Q: What does transition-state theory on rev-vdW-DF2//r2SCAN+rVV10 (no better than guessing on published processes) give for the initial uptake of WCl5 with no inhibitor on W(110) (clean) vs. a-HfO<sub>2</sub> (6.7 OH nm⁻²) (partial pressure of the precursor: 10 Pa) (remark: this method missed its lab check on sticking probabilities; first steps on ideal surfaces, not a film's selectivity; one patch of a glass that a learned potential made; this approach missed its lab check on selectivity; uptake on HfO2 may be too high; uptake on W(110) may be too high)?
A: The log10 of the uptake rate on W(110) over that on HfO2 (250 °C) is 0.0, the log10 of the uptake rate on W(110) over that on HfO2 (400 °C) is 0.0 and the log10 of the uptake rate on W(110) over that on HfO2 (550 °C) is 0.0.